Simulation summary

Hf3GaN in Cmcm by MGGAC → density of states within about 0.4 eV of the Fermi energy 0.451 states/eV per atom
Hf5TaC4N2 in P-3m1, neutral vacancy on the nitrogen sublattice, supercell of 36 atoms by HSE06 → density of states within about 0.4 eV of the Fermi energy 0.150 states/eV per atom
Ag4Cu in C2/m, neutral vacancy on the silver sublattice, supercell of 30 atoms by r2SCAN → density of states within about 0.4 eV of the Fermi energy 0.267 states/eV per atom
Hf3TaN4 in Pmm2 by PBEsol → density of states within about 0.4 eV of the Fermi energy 0.309 states/eV per atom
Ca3Mg4Ge4 in C2/m by LAK → density of states within about 0.4 eV of the Fermi energy 0.117 states/eV per atom
Ag2CuAlSe4 in I-4, cobalt substituting for copper, substituted fraction x = 1/4 by r2SCAN → density of states within about 0.4 eV of the Fermi energy 0.587 states/eV per atom, spin polarization near the Fermi level 5.07 %, largest on-site spin moment 2.313 μB
MgAg2Ga5 in Pbam, zinc substituting for gallium (site 2 of 3), substituted fraction x = 1/20 by GAM → density of states within about 0.4 eV of the Fermi energy 0.308 states/eV per atom
SrCuTiH6 in F-43m by PBEsol → density of states within about 0.4 eV of the Fermi energy 0.592 states/eV per atom, spin polarization near the Fermi level 67.21 %, largest on-site spin moment 0.794 μB
HfCo3Al2 in P-3m1, neutral hafnium on the aluminum site (next to 3 Al, 8 Co and 3 Hf), supercell of 36 atoms by PBEsol → density of states within about 0.4 eV of the Fermi energy 0.550 states/eV per atom, spin polarization near the Fermi level 24.30 %, net μ_spin per cell 6.43 μB, largest on-site spin moment 0.474 μB
Sr2FeAlO6 in P4/mmm by optB88-vdW → density of states within about 0.4 eV of the Fermi energy 0.328 states/eV per atom, spin polarization near the Fermi level -11.53 %, largest on-site spin moment 2.453 μB
Ru4Pt in P63/mmc, gold substituting for platinum, 25% Au substitution by LDA → density of states within about 0.4 eV of the Fermi energy 0.939 states/eV per atom
TaW3Se6Te2 in Pmm2, bismuth substituting for selenium (site 1 of 3), 2.78% Bi substitution by r²SCAN+D3(BJ) → density of states within about 0.4 eV of the Fermi energy 0.302 states/eV per atom